{"compound": "zinc selenide (ZnSe)", "system": "hydrogen substituting for selenium (H_{Se})", "method": "r²SCAN with HSE06 band edges", "remark": "this method missed its lab check", "max. stable charge state q [e]": 1, "lower limit of the stable charge states [e]": -1}
{"compound": "otherwise H-passivated Si(001)-(2×1) surface", "system": "band of the bend of SiH bonded to Cl and two Si (the lower in wavenumber of 2 such; one mode per cell) at the reacting site before the step Cl* + H* → HCl(g) (with both atoms from the first of two neighbouring top atoms that aren't dimerised (SiH-Cl and GeH-H); each site atom also has an outer H), cell area 2.4 nm²", "method": "DFT-PBEsol", "remark": "not checked against measurements", "IIR per cell (E ⊥ surface) [km/mol]": 0.0}
{"compound": "aluminum nitride (AlN)", "space_group": "P63mc", "system": "hexagonal wurtzite, stretched by the same strain along both axes in (10-10), thickness unconstrained", "method": "DFT (r2SCAN)", "out-of-plane strain at 0.8% biaxial strain [%]": -0.5, "out-of-plane strain at 2% biaxial strain [%]": -1.1, "out-of-plane strain at 4% biaxial strain [%]": -2.2, "out-of-plane strain at 6% biaxial strain [%]": -3.1, "out-of-plane strain at 8% biaxial strain [%]": -4.0, "out-of-plane strain at 10% biaxial strain [%]": -4.9}
{"compound": "pristine cobalt (0001) substrate", "system": "C atom (in CH3S; bonded to 3 H and S) of reacted MeSH (split into CH3S (on Co) and H (on Co)), θ = 1.19 nm⁻²", "method": "r²SCAN on r²SCAN+rVV10 geometries", "remark": "other products may be lower", "initial-state Bader charge of C (no core hole) [e]": -0.11, "Bader charge on core-ionised C, counting the hole's positive charge [e]": -1.09, "adsorbate's uptake of Bader electrons in response to core ionisation (overstates the charge transfer)": 0.69}
{"compound": "transition state for the gas-phase ligand-exchange reaction SiHCl3 + Al(C2H5)3 → SiCl3CH2CH3 + AlH(C2H5)2", "system": "along the singlet reaction coordinate", "method": "ωB97X-D3(BJ)", "imaginary-mode wavenumber (magnitude) [cm^-1]": 58, "r_Si–Al (extra reactant–reactant bond) [Å]": 2.53, "Si-Al Mayer bond order (extra bond between the reactants)": 0.34, "q_Hirshfeld (first reactant fragment) [e]": -0.17}
{"compound": "amorphous Ta2O5 with 4.7 OH per 100 Å² of surface", "system": "reaction O-H* + MoOCl4 → O-MoCl4(OH)*, 1.27 nm² supercell", "method": "optB88-vdW//r²SCAN+rVV10", "remark": "r2SCAN+rVV10 missed its lab check on barriers; includes a surface proton's move; one patch of a glass that a learned potential made; the slab has a lower form", "Ea from the adsorbed state [eV]": 0.80}
{"compound": "reaction TiI4* + SiH3* → TiI3* + SiH3I* on Si/Ti-terminated C54-TiSi2(131) (axes a < b < c)", "method": "RPBE//rev-vdW-DF2", "remark": "the saddle has no imaginary mode on a rigid slab", "activation energy relative to the separately adsorbed reactants [eV]": 1.21}
{"compound": "gas-phase dissociation Htriaz → (CH3)2CHNN + NHiPr", "system": "parent molecule: 1,3-diisopropyltriazene", "method": "PBE0-D3(BJ)//ωB97X-D3(BJ)", "remark": "not checked against measurements", "bond dissociation energy (BDE) at 0 K [eV]": 1.99}
{"compound": "zinc-blende GeSi", "space_group": "F-43m", "system": "Au on Si's site, ordered model, charge -1", "method": "DFT (r2SCAN)", "remark": "rough, as its electronic state depends on the k-points", "off-centre shift of gold relative to the lattice site [Å]": 0.03}
{"compound": "a-InGaZnO4 functionalized with OH at 6.9 groups/nm²", "system": "surface Ga atom (bonded to 4 O; 1.6 Å below the adsorbate-free surface's top heavy atom) beside the adsorbed product of the step O-H* + O-GaMe2* → (O)2GaMe* + CH4 (earlier: GaMe3 binds at O-H and loses Me as CH4), θ = 0.86 nm⁻²", "method": "r²SCAN+rVV10", "remark": "one small patch, and a learned potential made the glass; the surface is metastable, as it has a lower form; the product may have lower forms", "shortest Ga–O bond length [Å]": 1.80, "longest Ga-O bond distance [Å]": 1.92}
{"compound": "amorphous InGaZnO_x (In/Ga/Zn molar ratio 4/1/1)", "system": "Ga atom (bonded to 5 O; 3.85 Å from the defect) at interstitial H (charge -1; as H on metal; nearest metals In at 1.9 Å, In at 2.2 Å, In at 2.5 Å, In at 2.6 Å and Zn at 3.2 Å)", "method": "HSE06 on r²SCAN geometries", "remark": "such values missed their lab check; a learned potential made the glass; usually not the lowest form at this charge; includes a lasting rearrangement of the glass", "C_Q(⁷¹Ga) [MHz]": 8.2}
{"compound": "Al", "space_group": "Fm-3m", "system": "O trapped at a vacancy", "method": "DFT (r2SCAN)", "remark": "not checked against measurements", "log10 of the vacancy concentration per host atom required to trap 50% of the O at 100 °C": -2.4, "log10 of the vacancy concentration per host atom required to trap 50% of the O at 400 °C": -1.6, "log10 of the vacancy concentration per host atom required to trap 50% of the O at 800 °C": -1.2}
{"compound": "H_i in amorphous Ga2O3", "system": "q = +1, hydroxyl site: O coordinated by Ga (1.85 Å), Ga (2.16 Å), next O 2.06 Å away from H", "method": "DFT (r2SCAN)", "remark": "a learned potential made the glass; this method's wavenumbers just missed their lab check", "harmonic O–H stretch wavenumber [cm^-1]": 3714, "O–H bond distance [Å]": 0.967, "H Bader charge [e]": 0.61}
{"compound": "amorphous SiO2 with 4.1 OH per 100 Å² of surface", "system": "reaction OH* + phenol → OPh* + H2O, 1.45 nm² supercell", "method": "rev-vdW-DF2//r²SCAN+rVV10", "remark": "r2SCAN+rVV10 missed its lab check on barriers; one patch of a glass that a learned potential made; the adsorbed and transition states count from slightly different forms of the surface; the slab has a lower form", "Ea from the adsorbed state [eV]": 1.45}
{"compound": "3C-SiC", "system": "vacancy-nitrogen pair (V_{C}–N_{C}), 3C polytype, charge 0, spin 1/2, about Cs symmetry, nucleus: Si with 2 C at 2.01 to 2.02 Å and 3 Si at 2.37 to 2.64 Å, 2.63 Å from the atom with the most spin", "method": "hybrid DFT (HSE06)", "remark": "the isotropic part lacks core polarization", "Si-29 contact hyperfine constant [MHz]": 94.5, "axial component b of the ²⁹Si hyperfine tensor (A∥ = a + 2b) [MHz]": -7.87}
{"compound": "gallium nitride (GaN)", "space_group": "P63mc", "system": "hexagonal wurtzite, stretched by the same strain along both axes in (0001), thickness unconstrained", "method": "DFT (r2SCAN)", "strain energy at 12% biaxial strain [meV atom⁻¹]": 338.6, "strain energy at 14% biaxial strain [meV atom⁻¹]": 435.1, "strain energy at 15% biaxial strain [meV atom⁻¹]": 484.2, "strain energy at 15.2% biaxial strain [meV atom⁻¹]": 496.3, "strain energy at 16% biaxial strain [meV atom⁻¹]": 476.6}
{"compound": "loss of the N(CH3)2 ligand from Al(N(CH3)2)F2* to form AlF2* and N(CH3)2* on the Al-terminated (110) surface of Al3Ti", "method": "harmonic transition-state theory on optB88-vdW//rev-vdW-DF2", "remark": "the same calculation in rev-vdW-DF2 missed its lab check on barriers", "base-10 logarithm of the forward reaction rate constant in s⁻¹ at 200 °C": 3.1, "base-10 logarithm of the forward reaction rate constant in s⁻¹ at 300 °C": 4.9, "base-10 logarithm of the forward reaction rate constant in s⁻¹ at 400 °C": 6.2, "log10 of the reverse rate constant in s⁻¹ at 300 °C, per site at unit coverages": 8.1, "log₁₀ of the surface reaction probability per collision from the gas phase at 300 °C": 0.0}
{"compound": "gaseous AlH3(PH3)", "system": "name: trihydrido(phosphine)aluminium", "method": "ωB97M-V//ωB97X-D3(BJ)", "remark": "not checked against measurements", "vertical IE [eV]": 10.29, "adiabatic ionization potential [eV]": 9.09, "adiabatic EA with the anion optimized to a complex of weakly interacting fragments [eV]": 0.13, "VDE of the anionic complex of weakly interacting fragments [eV]": 2.69}
{"compound": "ferroelectric orthorhombic HfO2", "system": "tantalum substituting for hafnium (Ta_{Hf}), total spin moment of 2 μB in the -1 charge state and 1 μB in the -2 charge state", "method": "DFT (r2SCAN)", "remark": "one charge is never the lowest (negative U); this method missed its lab check", "(-/2-) CTL above the VBM [eV]": 4.56, "(-/2-) CTL below the CBM [eV]": 0.37}
{"compound": "gaseous Pd(iPrCp)2", "method": "ωB97M(2)//PBE0-D3(BJ)", "remark": "a ground state's spin is unsure", "singlet–triplet splitting, ES − ET [kJ mol⁻¹]": -13.9}
{"compound": "N2O adsorbed on TiN(111), with a full layer of NH in the places of the next N", "system": "coverage 1.08 per nm², intact", "method": "vdW-DF2", "remark": "not checked against measurements; an idealized termination", "binding energy to the surface (negative if bound) [eV]": -0.19}
{"compound": "amorphous InGaZnO_x (In/Ga/Zn molar ratio 1/4/1)", "system": "O atom (bonded to 1 In and 2 Ga; 3.28 Å from the defect) at an O vacancy holding one H (charge +1; as H on metal; the missing O was bonded to 1 In and 2 Ga; nearest metals Ga at 1.9 Å, In at 2.5 Å, Ga at 2.9 Å, Ga at 2.9 Å and Ga at 3.3 Å)", "method": "DFT (r2SCAN)", "remark": "such values missed their lab check; a learned potential made the glass", "electric quadrupole coupling constant C_Q of the O-17 nucleus [MHz]": 5.18, "quadrupolar asymmetry parameter ηQ": 0.51}
{"compound": "Zr", "space_group": "P63/mmc", "system": "Pb_Zr at the (0001) I2 stacking fault", "method": "DFT (r2SCAN)", "nearest-neighbour distance of Pb at the site closest to the fault plane [Å]": 3.191, "nearest-neighbor distance of Pb far from the fault [Å]": 3.182, "defect relaxation volume away from the fault, in the bulk-like region [Å3]": -1.2}
{"compound": "gas-phase reaction ZnH(SMe) → Zn + MeSH", "method": "CCSD(T)//PBE0-D3(BJ)", "remark": "not checked against measurements", "reaction enthalpy at 298 K [kJ mol⁻¹]": 64.5}